* amorphous In-Ga-Zn oxide (In:Ga:Zn = 3:2:1), H atom (of a hydroxyl; nearest O at 0.975 and 1.85 Å; its O has Zn at 2.10 Å (which has 5 O), In at 2.30 Å (5 O), In at 2.47 Å (6 O), In at 2.58 Å (6 O)) at interstitial H (charge -1; as a hydroxyl; nearest metals Zn at 2.3 Å, Ga at 2.5 Å, In at 2.7 Å, In at 2.7 Å and In at 2.7 Å): HSE06 on r²SCAN geometries (remark: such values missed their lab check, which had only other elements; a learned potential made the glass; it may ionize in a larger cell; metals trap two of the electrons, and in HSE06 such forms are almost never as stable as charge +1; includes a lasting rearrangement of the glass) quadrupole coupling C_Q of ²H 0.260 MHz, field-gradient asymmetry η 0.05
* clean (110) facet of Mo, reaction [C6H17N2Si]* + Mo(PhEt)2 → [C6H17N2Si]Mo(PhEt)* + PhEt (Mo(PhEt)2 = bis(ethylbenzene)molybdenum) at a full inhibitor layer of bis(dimethylamino)dimethylsilane (bound by SiMe2(NMe2)2 → SiC6H17N2* + ½ H2; 2.0 per nm²), 1.54 nm² periodic slab model: r²SCAN+rVV10 (remark: an unconfirmed saddle) reacting Mo-N distance at the transition state 2.94 Å, reacting Mo-C distance at the transition state (shortest of 6) 2.21 Å, reacting Mo-C distance at the transition state (longest of 6) 3.51 Å
* Li + K system (two neutral atoms in free space), ΔE = E_pair − ΣE_atom, lowest electronic state identified: scalar-relativistic LDA (remark: not checked against measurements) interaction energy (1.2 Å apart) 11.62 eV, interaction energy (1.3 Å apart) 7.995 eV, interaction energy (1.4 Å apart) 5.595 eV, interaction energy (1.5 Å apart) 3.999 eV, interaction energy (1.6 Å apart) 2.918 eV, interaction energy (1.8 Å apart) 1.600 eV
* clean (111) facet of Cu, reaction BuCCH → C6H9* + H* (by C-H scission; BuCCH = 1-hexyne), 0.88 nm² supercell, gas pressure 10 Pa: transition-state theory on r²SCAN+rVV10 (remark: this method missed its lab check on sticking probabilities) Arrhenius activation energy of the reaction from the adsorbed state (250 °C) 1.48 eV, log10 of the prefactor of the reaction from the adsorbed state in s⁻¹ (250 °C) 14.2, log10 of the rate constant of the reaction from the adsorbed state in s⁻¹ (250 °C) 0.0, log10 of the reverse rate constant in s⁻¹ (250 °C) 2.9, log10 of the reaction probability per collision (250 °C) -0.2
* single Mo atom on defective monolayer h-BN (free-standing, 4-atom vacancy: one B and its three first neighbours): RPBE on r²SCAN+rVV10 geometries (remark: the same calculation in r2SCAN+rVV10 missed its lab check) binding energy (at its deepest site, against the free atom, positive if bound) 2.03 eV, energy relative to an adatom on the pristine sheet (at its deepest site) -2.16 eV
* Ca + Rb system (two neutral atoms in free space), ΔE = E_pair − ΣE_atom, lowest electronic state identified: scalar-relativistic PBE0 (remark: not checked against measurements) interaction energy (0.25 Å apart) 8037.7 eV, interaction energy (0.3 Å apart) 5264.9 eV, interaction energy (0.35 Å apart) 3661.6 eV, interaction energy (0.4 Å apart) 2594.6 eV, interaction energy (0.45 Å apart) 1832.9 eV, interaction energy (0.5 Å apart) 1334.1 eV
* clean (0001) facet of Ru, reaction SiH2(NEt2)2 → SiH2(NEt2)2* (between the inhibitors; SiH2(NEt2)2 = bis(diethylamino)silane) at a full inhibitor layer of (dimethylamino)trimethylsilane (bound by SiMe3(NMe2) → SiC5H14N* + ½ H2; 1.9 per nm²), 1.57 nm² periodic slab model: rev-vdW-DF2//r²SCAN+rVV10 (remark: not checked against measurements; the inhibitors move aside, over an unknown barrier; the top may be a constrained point on the way into the layer) transition-state energy (relative to the separated reactants) 0.22 eV, activation barrier (from the adsorbed state) 0.69 eV
* substrate-free 1L h-BN with one adsorbed Mo atom: DFT-HSE06 (remark: the electrons may not be bound; such values missed their lab check) transition level above valence band (0/-1) 5.73 eV, transition level relative to the vacuum level (0/-1) -0.84 eV